Computed values

r2SCAN with HSE06 band edges predicts that Nb5Sb4 on SiGe(001) (remark: this method failed its lab check) has a φBn of 0.60 eV and a φBp of 0.43 eV.
r2SCAN with HSE06 band edges predicts that a niobium digermanide contact on gallium antimonide (001) (remark: this method failed a lab check: a barrier's change between two contacts on one III–V crystal; this method failed a lab check: a barrier's change between two nitrides or other such compounds on Si or Ge) has a φBn of 0.32 eV and a φBp of 0.22 eV.
r2SCAN+rVV10 gives hafnium disulfide (0001) [P-3m1]/barium hexafluorostannate (11-20) [R-3] an interfacial work of separation of 0.22 J m-2, a shortest nearest-neighbor distance across the interface of 2.94 Å and an interface dipole (ID) of -0.19 eV.
r2SCAN+rVV10 with HSE06 band edges predicts that NbRuSb (100) [F-43m] grown on CuRhO2 (01-12) [R-3m] has a valence band step from the substrate to the film of 0.77 eV and a conduction band step from the substrate to the film of -0.53 eV.
a dielectric-dependent hybrid+SOC predicts that K0.5Na0.5NbO3/La0.5Bi0.5ScO3, (001) orientation, at the in-plane lattice constant of K0.5Na0.5NbO3 has a valence band step from the second layer to the first layer of -0.907 eV, a computed band gap Eg of the first layer of 3.067 eV and a computed band gap Eg of the second layer of 3.773 eV.
r2SCAN predicts that the interface between MoPb and hafnium silicate (remark: a learned potential made the glass; this method failed a lab check: effective work function on HfO₂) has an effective work function of the metal on the dielectric of 4.235 eV.
HSE06+SOC gives germanium/Zn0.6875Mg0.3125S0.3125Se0.6875, (110) orientation, at the in-plane lattice constant of GaAs a valence band step from the second layer to the first layer of 1.978 eV, a computed band gap Eg of the first layer of 0.711 eV and a computed band gap Eg of the second layer of 2.807 eV.
r2SCAN+rVV10 predicts that silicon triboride (010) [Imma]/KSnAs (10-10) [P6_3mc] has an interfacial work of separation of 1.18 J m-2, a shortest nearest-neighbor distance across the interface of 2.54 Å and an interface dipole (ID) of 1.32 eV.